First-principles data

| crystal | symmetry | case | lab value | theory | result |
|---|---|---|---|---|---|
| ordered In₀.₂₅Ga₀.₇₅P | No. 6 | - | - | r2SCAN+D3(BJ)-ATM | computed minimum direct band gap 1.447 eV |
| Li2HgSnTeSe3 | Cm | - | - | hybrid DFT (HSE06) | computed minimum direct band gap 1.451 eV; mh* (harmonic average over directions) 0.396 m₀ |
| LiBaSrO₆I | No. 146 | - | - | hybrid DFT (HSE06) | computed minimum direct band gap 4.210 eV |
| AlBiSe | P21/m | -1.2% uniaxial strain along [010] | - | HSE06+D3(BJ) | computed minimum direct band gap 1.042 eV; E_strained − E_unstrained 0.889 meV atom⁻¹; σ (uniaxial, tension positive) -0.872 GPa |
| Li2CaBr4 | C2/m | - | - | hybrid DFT (HSE06) | computed minimum direct band gap 5.759 eV |
| ordered YSc₀.₅In₀.₅N₂ | No. 65 | at a pressure of 7.5 GPa | - | DFT (LDA) | computed minimum direct band gap 0.730 eV |
| Sc2AlN3 | C2/m | - | - | hybrid DFT (HSE06) | computed minimum direct band gap 2.414 eV; mh* (harmonic average over directions) 0.418 m₀ |
| NaLiMgSe₂ | No. 156 | - | - | TASK | computed minimum direct band gap 4.469 eV |
| Cu₃In₃SiSe₈ | No. 81 | - | - | r2SCAN+SOC | computed minimum direct band gap 0.633 eV |
| K₂AcSbS₄ | No. 10 | - | - | DSH | computed minimum direct band gap 2.769 eV |
| BaLaNO | No. 160 | +0.5% (101̄0) biaxial strain | - | ωB97X | computed minimum direct band gap 6.690 eV |
| TiAuIn | No. 216 | +1% (001) biaxial strain | - | hybrid DFT (HSE06) | computed minimum direct band gap 1.058 eV |
| S | C2221 | +1.5% biaxial strain in the (001) plane | - | rMGGAC | computed minimum direct band gap 2.525 eV |
| Cs₂ScInTe₄ | No. 5 | - | - | DFT-PBEsol | computed minimum direct band gap 1.879 eV |
| ordered CaAs₀.₂₅P₂.₇₅ | No. 1 | - | - | DSH | computed minimum direct band gap 2.126 eV |
| Ba₃TiSe₅ | No. 140 | constrained to the Ba₃SiSe₅ lattice | - | DFT (LDA) | computed minimum direct band gap 0.970 eV |
| HgAlTlSnBr₄ | No. 8 | - | - | hybrid DFT (HSE06) | computed minimum direct band gap 1.768 eV |
| In3Al2AsSb4 | R3m | at 0.5 GPa | - | hybrid DFT (HSE06) | computed minimum direct band gap 0.335 eV |
| BaZnOS | No. 156 | - | - | hybrid DFT (HSE06) | computed minimum direct band gap 3.563 eV |
| Al₆As₅Sb | No. 156 | +3% biaxial strain in (0001), no Poisson relaxation | - | hybrid DFT (HSE06) | computed minimum direct band gap 1.306 eV |
| Cs₂AgRhCl₆ | No. 164 | +2% (101̄0) biaxial strain | - | hybrid DFT (HSE06) | computed minimum direct band gap 2.705 eV |
| ordered Mg₀.₂₅Hg₀.₂₅Zn₀.₅Se | No. 115 | -3% (001) biaxial strain | - | DFT (r2SCAN) | computed minimum direct band gap 1.165 eV |
| hexagonal diamond Si | P63/mmc | +3% biaxial strain in the (10-10) plane, other dimensions held | unstrained Si (Fd-3m): smallest direct gap 3.48 eV | B3LYP | computed minimum direct band gap 2.142 eV |
| La2Hf2O7 | C2/m | - | - | M06-SX | computed minimum direct band gap 5.839 eV |